First-principles data

| crystal | symmetry | system | method | remark | result |
|---|---|---|---|---|---|
| dimanganese boride | I4/mcm, tetragonal | Mo_Mn, 1 in 16 | DFT (PBEsol) | - | density of states within about 0.4 eV of the Fermi energy 0.951 states/eV per atom; spin polarization around the Fermi energy -0.25 %; total spin moment ms of the cell 0.311 Bohr magnetons |
| ZrNbW2N4 | P-6m2, hexagonal | - | r2SCAN+SOC | - | density of states within about 0.2 eV of the Fermi energy 0.197 states/eV per atom |
| Ca3Pd4Al4 | I-42m, tetragonal | V_Pd^0, 33-atom cell | HSE06 hybrid DFT | - | density of states within about 0.4 eV of the Fermi energy 0.384 states/eV per atom |
| calcium tungstate | I41/amd, tetragonal | (100) facet, 11.0 Å film | TASK | - | E_vac − E_CBM 2.36 eV |
| HfGaS | P4/nmm | neutral Ga-on-S antisite, 24-atom cell | BEEF-vdW | - | density of states within about 0.4 eV of the Fermi energy 0.302 states/eV per atom |
| K2IrO4 | C2/m | - | DFT (PBEsol) | - | bulk modulus B0 62 GPa |
| Ti3VAl2N2 | P3m1, trigonal | - | r2SCAN meta-GGA | - | length of lattice vector a 2.943 Å; cell length c 13.51 Å; ρ_calc 4.534 g/cm^3; average nearest-neighbour interatomic distance 2.231 Å; separation of the closest pair of atoms 2.025 Å |
| Cs2PoI6 | Fm-3m, cubic | (111) facet, 6.8 Å film | HSE06 hybrid DFT | - | average nearest-neighbour interatomic distance 3.214 Å; slab thickness between the outermost nuclei 3.468 Å; separation of the closest pair of atoms 2.996 Å |
| Mg8AuAl2 | Immm, orthorhombic | V_Au^0, 44-atom cell | r2SCAN meta-GGA | - | average nearest-neighbor outward relaxation at the defect site -0.028 Å; maximum host-atom displacement 0.355 Å |
| ScFeAl5 | P4/mmm | neutral Sc-on-Al antisite (12-fold site), 28-atom cell, from the pure elements | DFT-LDA | doubtful: it includes the strain energy of another functional's geometry | energy of formation 1.00 eV |
| Fe13Si2 | C2/m, monoclinic | - | r2SCAN meta-GGA | doubtful | E_f -0.13 eV/atom |
| KCNS | Pbcm | (010) surface, 16.4 Å film | r2SCAN+rVV10 | - | E_vac − E_VBM 6.19 eV |
| CsK2InCl6 | R3, rhombohedral | In_i^0, 40-atom cell, from the pure elements | DFT (PBEsol) | - | energy of formation 1.09 eV |
| Hg2Zn3Se4Te | R3m, rhombohedral | Zn_Te^0, 40-atom cell, from the pure elements | DFT (PBEsol) | - | energy of formation 3.05 eV |
| CaScPt2Al | I-4m2, tetragonal | - | PET-MAD-S 1.6 (machine-learned potential) | - | C44 28.23 GPa; Poisson's ratio from the Hill-averaged bulk and shear moduli 0.356; longitudinal wave velocity of the polycrystalline aggregate 4.029 km s⁻¹; isotropic aggregate VS 1.906 km s⁻¹; θD from elastic constants 233.3 K |
| CrMo3C2N2 | P3m1 | (11-20) surface, 7.0 Å film | SevenNet-l3i5 (machine-learned potential) | - | specific surface energy 2.68 J/m^2 |
| Ag3VTe4 | P-43m, cubic | Bi_Te, 1 in 16 | DFT (PBEsol) | doubtful | substitutional energy 1.32 eV |
| IrPd3As8 | R-3 | (0001) surface, 10.4 Å film | PET-MAD-S 1.6 (machine-learned potential) | - | specific surface energy 1.35 J/m^2 |
| Hf2PdNiSi2 | R3m, rhombohedral | - | HSE06 hybrid DFT | doubtful | electron band mass 0.57 m₀ |
| Sn2SbSe4 | Fdd2 | (100) surface, 6.9 Å film | HSE06 hybrid DFT | - | computed Eg 0.00 eV |
| PdNi2Zn3 | P4/mmm, tetragonal | (110) facet, 7.8 Å film | r2SCAN meta-GGA | doubtful | density of states within about 0.2 eV of the Fermi energy 0.594 states/eV per atom |
| TiIn | Pmma | - | r2SCAN+SOC | - | atomic volume 19.1 A^3/atom |
| Ta3NbNi8Cu4 | Fmm2, orthorhombic | - | PET-OMat-S (machine-learned potential) | - | bulk modulus B0 201 GPa |
| Mn2IrAl | F-43m | (110) surface, 4.1 Å film | DFT-LDA | - | total magnetic moment per atom 2.06 μB per atom |
| Ca8Rh | Fm-3m, cubic | (111) facet, 12.7 Å film | MGGAC | - | vacuum work function 2.89 eV |
| HfFeGe | P4/nmm | (100) surface, 9.6 Å film | vdW-DF-cx | - | density of states within about 0.2 eV of the Fermi energy 0.800 states/eV per atom; spin polarization around the Fermi energy -14.38 %; highest spin magnetic moment among all atomic sites 1.481 Bohr magnetons |
| GaAl4AsSb4 | R3m | - | vdW-DF3-opt2 | doubtful: it includes the strain energy of another functional's geometry | E_f -0.19 eV/atom |
| Ba4SbTe2Cl | I4/mmm, tetragonal | (100) facet, 13.7 Å film | HSE06 hybrid DFT | - | E_vac − E_VBM 3.57 eV |
| Cd4ZnS4Se | Cm, monoclinic | V_S^0 (site 3 of 4), 30-atom cell, from the pure elements | DFT (PBEsol) | - | energy of formation 2.93 eV |
| alpha-molybdenum trioxide | - | Ge_O (site 1 of 3), 8.33% Ge | r2SCAN+rVV10 | - | length of lattice vector a 13.12 Å; lattice parameter b 3.688 Å; cell length c 4.269 Å; average nearest-neighbor distance at the doped site 2.155 Å; lattice volume change on a per-atom basis 4.336 % |
| TiSnSe4 | C2/m, monoclinic | - | rVV10 | - | computed Eg 0.00 eV |
| MnAu2Ag6 | C2/m, monoclinic | - | r2SCAN+rVV10 | - | total magnetic moment per atom 0.49 μB per atom |